Simulation summary

In₂AlSe₃ [P1], +3.6% uniaxial strain along [010] / sX-LDA / calculated band gap 1.14 eV
HgGeSe [Pmn2₁] / r2SCAN (remark: doubtful: it relaxed to a cell whose proportions differ from the given one's by over 8%) / calculated band gap 0.79 eV
Fe₂Sr₂OSe₂F₂ [I4/mmm], spins alternating (101) planes / LDA / calculated band gap 0.00 eV
LuRhIn5 [P4/mmm] / r2SCAN / calculated band gap 0.00 eV
Zn₂Ni₄Sc₃ [C2/m], on the lattice of Sc3Pd4Zn2 / vdW-DF / calculated band gap 0.00 eV
Y₂SrS₃ [P3̄m1], P3m1 order with 33% unlike pairs / HSE06 / calculated band gap 0.00 eV
LaSrN [P4/nmm] / HSE06 / calculated band gap 0.00 eV
CoLa₂MgO₆ [R3̄], +1.6% uniaxial strain along [0001], other dimensions held / PBEsol+DMFT / calculated band gap 0.41 eV